FeN3Sr3 in P6_3/m, Li_i^0 center, supercell of 28 atoms; PBEsol+DMFT; largest persistent d-electron local moment in the paramagnet 2.817 μ_B; max. instantaneous d moment 3.058 μ_B
Hf2MgNi2 in P4/mbm; MACE-MPA-0 (machine-learned potential); arithmetic mean of the Voigt and Reuss shear moduli 41.72 GPa; VRH Young's modulus 112.0 GPa; c11 140.6 GPa; c12 105.0 GPa; c13 95.45 GPa; c33 195.4 GPa
PtSrZn in P6_3/mmc, (11-20)-oriented surface, t_film = 6.5 Å; DFT-r2SCAN; surface energy γ 1.0 J m⁻²
Au; DFT-PBEsol; density of electronic states g(E) within roughly 0.4 eV on either side of the Fermi level 0.321 states/eV per atom; arithmetic mean of the Voigt and Reuss shear moduli 23.64 GPa; VRH Young's modulus 67.86 GPa; c11 191.8 GPa; c12 165.4 GPa; c44 34.90 GPa; vs expt.: shear modulus = 27.5 GPa, Young's modulus = 81 GPa (fcc, 293 K), C11 = 186 GPa (fcc, single crystal, 298 K), C12 = 157 GPa (single crystal, 298 K, adiabatic), C44 = 42 GPa (cubic, single crystal, 296.5 K)
O2PdRb2 in Immm, (0 1 0)-oriented surface, t_film = 6.1 Å; r²SCAN+D3(BJ)-ATM; ionisation energy 1.0 eV
Fr2NbRbTe4 in I-42m, (1 0 0)-oriented surface, t_film = 18.4 Å; DFT-PBEsol (remark: doubtful: the cells may differ in a second way, such as a distortion that only some of them made, so their differences needn't come from the stated change); surface energy γ 0.1 J m⁻²
1T-TiSe2 in P-3m1, Mg substituting for Ti, 1 in 9; vdW-DF3-opt1; substitution energy 1.9 eV
AlLa12Sn3 in P4/mmm, Sn_i^0 center, supercell of 32 atoms; DFT-r2SCAN; max. displacement of host atoms 1.073 angstrom
MnNi3S4 in P-43m; MS-PBEl; density of electronic states g(E) within roughly 0.4 eV on either side of the Fermi level 0.573 states/eV per atom
Al4Ir8Mo2NbW in I4/mmm; DFT-PBEsol; V/N 14 Å³/atom
Cd3STe2 in Imm2, V_Te^0 center, supercell size: 30 atoms, reference: pure elements; DFT-HSE06 (remark: doubtful: it includes the strain energy of another functional's geometry); energy of formation 2.7 eV
Ir5Rh4 in I4/mmm, (001) surface, 3.8 Å film; DFT-HSE06 (remark: doubtful: it includes the strain energy of another functional's geometry); surface energy γ 3.0 J m⁻²